{"formula": "LiNbO3-type SnZnO3", "xc": "an optimally tuned hybrid (PBE-based, with a spin-orbit correction)", "offset of the lowest direct gap above the band gap, calculated with the optimally tuned hybrid [eV]": 0.00}
{"formula": "BeO", "sg": "P63mc", "xc": "an optimally tuned hybrid (PBE-based)", "offset of the lowest direct gap above the band gap, calculated with the optimally tuned hybrid [eV]": 0.00, "short-range HFX fraction α_SR (tuned) [%]": 37.0, "Wannier spread Ω of the orbital used for tuning [Å²]": 0.82}
{"formula": "GaAgSi2P4", "sg": "I-4", "xc": "an optimally tuned hybrid (PBE-based, with a spin-orbit correction)", "offset of the lowest direct gap above the band gap, calculated with the optimally tuned hybrid [eV]": 0.07}
{"formula": "wurtzite AgBr", "xc": "an optimally tuned hybrid (PBE-based, with a spin-orbit correction)", "offset of the lowest direct gap above the band gap, calculated with the optimally tuned hybrid [eV]": 0.00}
{"formula": "WSrBa2O6", "sg": "P21/c", "xc": "an optimally tuned hybrid (PBE-based, with a spin-orbit correction)", "offset of the lowest direct gap above the band gap, calculated with the optimally tuned hybrid [eV]": 0.08}
{"formula": "NbAgO3", "sg": "C2/m", "xc": "an optimally tuned hybrid (PBE-based, with a spin-orbit correction)", "offset of the lowest direct gap above the band gap, calculated with the optimally tuned hybrid [eV]": 0.02}
{"formula": "TlBaMg3V3O12", "sg": "C2/c", "xc": "an optimally tuned hybrid (PBE-based, with a spin-orbit correction)", "offset of the lowest direct gap above the band gap, calculated with the optimally tuned hybrid [eV]": 0.08}
{"formula": "Ag2ZnSnS4", "sg": "I-4", "xc": "an optimally tuned hybrid (PBE-based, with a spin-orbit correction)", "offset of the lowest direct gap above the band gap, calculated with the optimally tuned hybrid [eV]": 0.00}
{"formula": "ZnGaAsS", "sg": "R3m", "xc": "an optimally tuned hybrid (PBE-based, with a spin-orbit correction)", "offset of the lowest direct gap above the band gap, calculated with the optimally tuned hybrid [eV]": 0.00}
{"formula": "FrH", "sg": "Fm-3m", "xc": "an optimally tuned hybrid (PBE-based, with a spin-orbit correction)", "offset of the lowest direct gap above the band gap, calculated with the optimally tuned hybrid [eV]": 0.00}
{"formula": "2H-SiC", "sg": "P63mc", "xc": "an optimally tuned hybrid (PBE-based)", "offset of the lowest direct gap above the band gap, calculated with the optimally tuned hybrid [eV]": 1.90, "short-range HFX fraction α_SR (tuned) [%]": 25.0, "Wannier spread Ω of the orbital used for tuning [Å²]": 1.99}
{"formula": "chalcopyrite-type LiPN2", "xc": "an optimally tuned hybrid (PBE-based)", "offset of the lowest direct gap above the band gap, calculated with the optimally tuned hybrid [eV]": 0.90, "short-range HFX fraction α_SR (tuned) [%]": 26.9, "Wannier spread Ω of the orbital used for tuning [Å²]": 2.25}